Simulation summary

Crystal  Space group  System  Method  Remark  Lattice thermal conductivity within one 100 nm grain (a) [W/(m K)]  Lattice thermal conductivity within one 100 nm grain (b) [W/(m K)]  Lattice thermal conductivity within one 100 nm grain (c) [W/(m K)]
emplectite (BiCuS2)  -  T = 300 K  r²SCAN+rVV10  -  1.5  2.6  0.98
O3-type sodium thiochromite  -  T = 600 K  DFT (r2SCAN)  -  4.8  4.8  1.5
Ba2WN3  P-1  at 300 K  DFT (r2SCAN)  -  1.7  1.8  2.1
PdBr2 (palladous bromide)  C2/c  T = 600 K  r²SCAN+rVV10  -  0.35  0.31  1.7
TlBS3  P21/c  T = 300 K  DFT (r2SCAN)  -  0.34  0.19  1.1
AlSiSe3  P-31m  T = 300 K  r²SCAN+rVV10  -  6.8  6.8  0.78
SrTiGeO5  P21/c  T = 600 K  DFT (r2SCAN)  -  2.3  2.0  2.1
Sc2TiO5  Cmcm  at 600 K  DFT (r2SCAN)  -  4.0  3.4  3.8
LiCaSb  Pnma  at 300 K  DFT (r2SCAN)  -  2.6  3.0  2.0
NiGa2TeO6  C2/c  T = 300 K  r²SCAN+U  -  3.9  3.8  6.6
PdGaCrO6  P42nm  T = 300 K  DFT (r2SCAN)  -  9.3  9.3  9.9
Ba2CuWO6  I4/mmm  T = 300 K  DFT (r2SCAN)  -  4.6  4.6  2.6
La3AlCrSe7  P1  T = 300 K  r²SCAN+rVV10  -  0.67  0.50  0.52
Ba3FeSbO7  I4mm  at 300 K  r²SCAN+U  -  4.7  4.7  1.2
SrNb2O4  Pbcm  at 600 K  DFT (r2SCAN)  -  11  2.9  10
Mg(VO)2(PO4)2  C2/m  T = 600 K  r²SCAN+U  -  2.6  3.9  3.4
CuGaSe2 (CGSe)  P3m1  T = 300 K  DFT (r2SCAN)  metallic, and in good metals electrons carry most of the heat; the lattice part leaves out scattering by electrons, so may be too high  3.2  3.2  1.9
InGeF7  P21  T = 300 K  DFT (r2SCAN)  -  1.7  2.5  1.4
Mg2Al2Te2S3  P-3m1  T = 300 K  r²SCAN+rVV10  -  3.9  3.9  0.52
PtSiS  Pca21  T = 600 K  DFT (r2SCAN)  -  9.0  6.3  9.7
CsLuS2  P63/mmc  T = 600 K  r²SCAN+rVV10  -  1.9  1.9  1.0
AgV2O6  P-1  T = 300 K  DFT (r2SCAN)  -  6.1  4.1  4.0
Ho(SeO3)Cl  Pnma  T = 300 K  DFT (r2SCAN)  -  0.92  2.9  1.6
Ca3B2N4  Pnnm  at 300 K  DFT (r2SCAN)  -  1.4  1.4  1.5